Computed values

At the r²SCAN level, the substitutional Ni-P pair (both on Cu sites) in copper (Fm-3m) (supercell of 108 sites, pair distance 2.29 Å, ideal sites 2.53 Å apart, 4 shared host neighbours) shows a change in relaxation volume upon pair formation of -0.2 Å³, a largest displacement among the host lattice atoms of 0.04 Å, a Bader charge on Ni of -0.03 e, a nearest Ni–Cu separation of 2.51 Å, a displacement of Ni from the ideal lattice site of 0.09 Å and a Bader charge on P of -0.52 e. According to HSE, As on Ga's site next to a vacancy of Ga in zinc-blende GaAs (F-43m) (charge 0, spin 1/2, about C1 symmetry, nucleus: As with 4 Ga at 2.45 to 2.48 Å, 4.05 Å from the atom with the most spin) (remark: probably depends on the cell's size; the isotropic part lacks core polarization; in a test radical the isotropic part was over 25% off the all-electron value) has an arsenic-75 hyperfine tensor eigenvalue with the smallest absolute value of 1.06 MHz, a ⁷⁵As principal hyperfine coupling constant of intermediate magnitude of 2.10 MHz and a ⁷⁵As principal hyperfine coupling constant of largest magnitude of 60.2 MHz. According to rev-vdW-DF2, an ordered monolayer of the carboxylic acid C13H10O2 (R-COOH → RCOO* + ½ H2, R = biphenyl-4-yl) on Co(0001) (clean surface) (surface density 3.81 molecules per nm², 2 in each cell) (remark: not checked against measurements) has a SAM formation energy per molecule vs the unfunctionalized surface and gas-phase precursor (negative if exothermic) of -1.68 eV, an area-normalized reaction energy with respect to the uncoated substrate and the vapor (negative values favorable) of -6.4 eV/nm² and a work function Φ of the uncoated substrate of 5.23 eV. According to r²SCAN, an O atom (bonded to 3 In and 1 Ga; 3.24 Å from the defect) at an O vacancy holding one H (charge +1; as H on metal; the missing O was bonded to 4 In; nearest metals In at 2.1 Å, In at 2.2 Å, In at 2.6 Å, In at 2.6 Å and In at 3.7 Å) in non-crystalline In–Ga–Zn oxide with [In]:[Ga]:[Zn] = 3:1:1 (remark: such values missed their lab check; a learned potential made the glass; the sign means little, as η is near 1) has a ¹⁷O quadrupole coupling C_Q (eQV_zz/h) of -1.77 MHz and an electric-field-gradient (EFG) asymmetry η of 0.91. According to PBEsol on r2SCAN geometries, a lithium substitutional on aluminum in rhodium aluminide (Pm-3m) (element-rich limits at μ_i = μ_i(pure element) or where a vacancy formation energy reaches zero, other compounds neglected) (remark: not checked against measurements; may not be converged with the cell's size) has a Li impurity formation energy in the Rh-rich limit, referenced to bulk Li of -1.63 eV and a Li impurity formation energy in the Al-rich limit, referenced to bulk Li of 0.30 eV. At the rev-vdW-DF2 level, SiH4* → SiH3* + H* on Br-precovered, Si-terminated Mo3Si(110) (7.4 Br/nm²) (lateral cell area: 1.35 nm²) (remark: not checked against measurements; the layer rearranges into a higher form than its reference, and a lower one may exist; an adsorbed state may be short-lived) shows a reaction energy E_rxn, non-interacting separate adsorbates of 0.33 eV. At the optB86b-vdW on r2SCAN geometries level, Cr migration by the interstitial mechanism in IrO2 (P42/mnm) (remark: not checked against measurements) shows a migration energy along [001] of 0.40 eV, a migration energy for three-dimensional diffusion of 1.92 eV and a solution energy at the highest saddle point, relative to bulk Cr of 1.46 eV. According to DD-PBE0 on HSE06 geometries, a pair made of a silicon substitutional on hafnium and a niobium substitutional on hafnium in monoclinic hafnia (P21/c) (q = -2, S = 1/2, approximately C1 symmetry) (remark: may be spin-contaminated) has an integrated spin density summed over all Hf sites of 0.03 electrons, an integrated spin density summed over all Nb sites of 1.49 electrons, an integrated spin density summed over all O sites of 0.07 electrons and an integrated spin density summed over all Si sites of -0.60 electrons. At the r2SCAN+rVV10 with HSE06 band edges level, arsenic at an interstitial site in rock-salt lead(II) sulfide (dopant-favourable growth limit, μ_As − μ_As(elemental) = 0 eV) (remark: a lower state may be missing; not checked against measurements) shows a defect formation energy of the +2 charge state for E_F at the valence band edge of 2.46 eV, a defect formation energy of the +1 charge state for E_F at the valence band edge of 2.38 eV, a defect formation energy of the 0 charge state for E_F at the valence band edge of 2.91 eV, a defect formation energy of the -1 charge state for E_F at the valence band edge of 3.22 eV and a ΔH_f (E_F = E_VBM + E_g/2) of 2.79 eV. At the r2SCAN ΔSCF level, an O atom (neighbours Ga at 1.80 Å (which has 4 O), Ga at 1.83 Å (5 O); 2.92 Å from the defect) at an O vacancy holding one H (charge -1; as H on metal; the missing O was bonded to 3 Ga; nearest metals Ga at 1.7 Å, Ga at 1.7 Å, Ga at 1.7 Å, Ga at 3.5 Å and Ga at 3.7 Å) in non-crystalline In–Ga–Zn oxide with [In]:[Ga]:[Zn] = 1:4:1 (remark: not checked against measurements; a learned potential made the glass; metals trap two of the electrons, and in HSE06 such forms are almost never as stable as charge +1; without the cell's charged background, about 0.2 eV higher per unit of positive charge) shows an O 1s binding energy relative to the average for oxygen in the defect-free film of -1.24 eV. According to ωB97M-V/SMD//B3LYP-D4 with 12 explicit outer waters, the acid dissociation equilibrium [Ce(H3SiO4)(H2O)7]³⁺ ⇌ [Ce(H3SiO4)(OH)(H2O)6]²⁺ + H⁺ in water (ligand, in any protonation state: silicate) (remark: this method missed its lab check; the method's mean absolute error on like measurements is 1.6 log units) has a pKa (25 °C) of -0.2 and a Δ_rG⦵(25 °C) of -1.3 kJ/mol. At the rev-vdW-DF2 level, the band of the N-C stretch of CH3 bonded to N (mixed with the N-C stretch of CH2 bonded to C and N; rock of CH3 bonded to N; the higher in wavenumber of 2 such; one mode per cell) at the reacting site after the step Hf(NEtMe)4 → Hf(NEtMe)3* + NEtMe* on p(2×2) buckled-dimer reconstruction of clean Si(100) (A_cell = 1.2 nm²) (remark: the product may have lower forms) shows a mean length of the bonds involved in the stretch of 1.450 Å.